Calculated properties

Ta2VW3 (P4/mmm) / PET-OMat-S (machine-learned potential) / E_form -0.06 eV atom⁻¹
ordered Sn0.5Ge0.5Te0.125S0.125Se0.75 (Pm) / r2SCAN meta-GGA / E_form -0.26 eV atom⁻¹
CLa6O5 (C2/m) / r2SCAN meta-GGA / E_form -2.65 eV atom⁻¹
CsLiMoO4 (P63) / DFT-LDA (remark: doubtful: it includes the strain energy of another functional's geometry) / E_form -2.42 eV atom⁻¹
ordered In0.75Ga0.25Te0.25Se0.75 (Pm) / r2SCAN+D3(BJ) / E_form -0.60 eV atom⁻¹
Ca3In3Mg2 (Immm) / DFT-LDA (remark: doubtful: it includes the strain energy of another functional's geometry) / E_form -0.40 eV atom⁻¹
As2Au5Sn (Immm) / HSE06 hybrid DFT / E_form 0.13 eV atom⁻¹
CoPtNi3Al3 (P4mm) / r2SCAN+rVV10 (remark: doubtful: it includes the strain energy of another functional's geometry) / E_form -0.50 eV atom⁻¹
SbTi5 (Cmmm) / DFT-LDA (remark: doubtful: it includes the strain energy of another functional's geometry) / E_form -0.25 eV atom⁻¹
As2CuY2 (P63/mmc) / GGA-PBEsol / E_form -1.23 eV atom⁻¹
Cu2SSe3V (Cm) / rev-vdW-DF2 / E_form -0.43 eV atom⁻¹
Ir7Ga (Fm-3m) / HSE06 hybrid DFT / E_form -0.14 eV atom⁻¹
Br2Cl2Mo (C2/m) / r2SCAN+rVV10 / E_form -1.03 eV atom⁻¹
ordered Hg0.5Zn0.5Se (I-42d) / r2SCAN+SOC (remark: doubtful: it includes the strain energy of another functional's geometry) / E_form -0.56 eV atom⁻¹
Lu3Ni2Ru4Y3 (I4/mmm) / DFT-LDA (remark: doubtful: it includes the strain energy of another functional's geometry) / E_form -0.37 eV atom⁻¹
Ag4Au4Pt (I4/mmm) / PET-OMat-S (machine-learned potential) / E_form -0.06 eV atom⁻¹